PtZr3 (space group Pm-3n)
functional: r2SCAN
heat of formation: -0.61 eV per atom